Computed values

trigonal GeSeTe in P3m1, trigonal by optB88-vdW → E_form -0.06 eV/atom
monoclinic Sr2MgHg3 in Cm, monoclinic by GGA-PBEsol → N(E) within ~0.2 eV of EF 0.682 states/eV per atom, G_Hill 11.60 GPa, Hill-averaged Young's modulus 31.60 GPa, ν_VRH 0.363, polycrystalline longitudinal sound velocity 2.585 km/s, S-wave velocity of the polycrystalline material 1.200 km/s
tetragonal LaCoGe in P4/nmm, tetragonal by HSE → N(E) within ~0.2 eV of EF 0.351 states/eV per atom, degree of spin polarisation around EF -3.75 %, highest spin moment of any atom 1.827 μB
tetragonal Pb4GeSe2Te3 in I4mm, tetragonal by PET-OMat-S (machine-learned potential) → E_form -0.37 eV/atom
La2Mg5Si3 in P4mm by PET-MAD-S 1.6 (machine-learned potential) → E_form -0.44 eV/atom
tetragonal FeCo5Ga2 in I4/mmm, tetragonal by MACE-MPA-0 (machine-learned potential) → E_form -0.13 eV/atom
cubic La6C2InSb in Fm-3m, cubic by GGA-PBEsol → ν_VRH 0.239, polycrystalline longitudinal sound velocity 4.224 km/s, S-wave velocity of the polycrystalline material 2.474 km/s, ΘD (elastic) 271.6 K
Hf5MoCo4 in P4/mmm by r²SCAN → C13 97.32 GPa, C33 257.3 GPa, C44 75.98 GPa, highest spin moment of any atom 1.409 μB, ν_VRH 0.286, polycrystalline longitudinal sound velocity 4.545 km/s